First-principles data

## Mg-Ti-Rh compound Mg3TiRh4 (R-3m)
PBEsol results
N(E) within ~0.4 eV of EF: 0.403 states/eV per atom

## Ca-Ag-Ga compound Ca6AgGa5 (Cmmm), (010) slab, 23.0 Å slab
PBEsol results
surface energy per unit area: 0.82 J m-2

## B2CS (I-42d), (110) surface, 7.3 Å film
HSE06 results
theoretical lowest direct band-gap energy E_dir: 1.705 eV

## CuMoO4-III (001), 17.4 Å slab
r2SCAN results
remark: not the ground state
theoretical E_gap: 0.61 eV

## Rh-Co compound Rh7Co (Fm-3m), Ni substituting for Co (NiCo), 1 in every 4 substituted
r2SCAN results
remark: not the ground state
N(E) within ~0.4 eV of EF: 1.146 states/eV per atom
spin polarization around the Fermi energy: -7.17 %
net spin magnetisation per cell: 15.56 μ_B
largest on-site spin moment: 2.349 μ_B

## Y-Sc-Ni-Zn compound YScNi2Zn (Imm2), (010) slab, 10.4 Å slab
PBEsol results
surface energy per unit area: 1.65 J m-2

## HgO (P3221), Ni substituting for Hg, 1 in 12
rVV10 results
theoretical energy gap between occupied and unoccupied states: 0.108 eV

## bismuth selenide (Bi3Se4) (R-3m)
vdW-DF2 results
N(E) within ~0.4 eV of EF: 0.390 states/eV per atom

## AcOBr (100) (P4/nmm), 8.5 Å slab
HSE12 results
ionization potential: 6.54 eV

## Ru-Co-Al compound RuCo2Al (Fm-3m)
PBEsol results
bulk modulus K: 217 GPa

## Ti-Ag-Zn compound TiAg3Zn12 (P4/mmm), Cd substituting for Ag (CdAg) (site 1 of 2), 1 in every 6 substituted
r2SCAN results
lattice parameter along the a axis: 4.002 Å
c-axis length: 14.94 Å
⟨dNN⟩ (dopant site, 12-fold coordination): 2.808 Å
change in average atomic volume: 1.037 %

## Ba-Au-Ag compound Ba3AuAg3, slab model of the (100) surface, film thickness ~11 Å, plane indexed on the ordered lattice, Zn replacing the outermost Ag atoms
HSE06 results
theoretical E_gap: 0.00 eV

## Sc4NiPt3Cu4Sn4 (P-43m)
r2SCAN results
remark: doubtful
refractive index n (λ = 589 nm): 2.732

## VNbO4 (Pbcn), (010) surface, 17.2 Å film
PET-OMat-S (machine-learned potential) results
surface energy per unit area: 1.11 J m-2

## YPd3Au4 (Immm)
PBEsol results
lowest optical phonon frequency at Γ (imaginary shown as negative): 65.36 1/cm

## Mg-Rh compound MgRh2 (Fd-3m), Ir substituting for Rh (IrRh), 1 in every 16 substituted
r2SCAN results
N(E) within ~0.4 eV of EF: 0.922 states/eV per atom